First-principles data

When Au substituting for Ni in Co3Ni2Si10 [P-1] (1 in 4) is calculated with MACE-MPA-0 (machine-learned potential), the substitution energy is 2.5 eV.
When S-site Cl (site 2 of 2) in Hf2SSeTe2 [Cm, monoclinic] (site fraction 1/4) is calculated with MACE-MPA-0 (machine-learned potential) (remark: doubtful: it includes the strain energy of another functional's geometry), the substitution energy is -0.1 eV.
We ran PET-OMat-S (machine-learned potential) on As-site Se (site 3 of 5) in Al3Ga3As5Sb [P3m1, trigonal] (site fraction 1/15) and found that its substitution energy is -0.1 eV.
When Sn substituting for Al in fluorite-type PtAl2 [Fm-3m] (1 in 16) is calculated with DFT (LDA) (remark: doubtful: it includes the strain energy of another functional's geometry), the substitution energy is 0.7 eV.
We ran MACE-MPA-0 (machine-learned potential) on Sn-site Al in 2H-tin disulfide [P-3m1, trigonal] (1-in-9 doping, with -1.2% equibiaxial strain parallel to (0001)) (remark: doubtful: it includes the strain energy of another functional's geometry) and found that its substitution energy is -0.9 eV.
When Ga-site Si in AlGaO3 [R-3, rhombohedral] (site fraction 1/8) is calculated with AM05 (remark: doubtful: it includes the strain energy of another functional's geometry), the substitution energy is 0.9 eV.
When Ga-site Ge in GaInSc2O6 [R3, rhombohedral] (site fraction 1/4) is calculated with DFT (LDA) (remark: doubtful: it includes the strain energy of another functional's geometry), the substitution energy is 2.4 eV.
When Cd-site Ag in hexagonal cesium cadmium bromide (site fraction 1/6) is calculated with PET-OMat-S (machine-learned potential), the substitution energy is 1.9 eV.
When As-site Se in Al2PAs [R3m, rhombohedral] (site fraction 1/13) is calculated with MACE-MPA-0+D3(BJ) (machine-learned potential), the substitution energy is -0.7 eV.
We ran DFT-PBEsol on Rh-site Pt in Rh2LiAs [Fm-3m, cubic] (site fraction 1/16) and found that its substitution energy is 0.7 eV.
When Pb substituting for Al in AgCuNiAl [F-43m] (1 in 8) is calculated with AM05 (remark: doubtful: it includes the strain energy of another functional's geometry), the substitution energy is 2.1 eV.
We ran DFT-PBE on In-site Sn in AlInS3 [R3c, rhombohedral] (site fraction 1/6) and found that its substitution energy is 0.9 eV.